Formula, Symmetry, System, Theory, Surface energy σ [J/m2]
Bi3S4, "C2/m, #12", "(40-1) facet, outermost layer a half-occupied layer of Bi, subsurface S", r2SCAN+rVV10, 0.2
Ir6MnW, "P4/mmm, #123", "(100) facet, outermost layer a half-occupied layer of MnIr, subsurface 2 Ir", r²SCAN, 3.0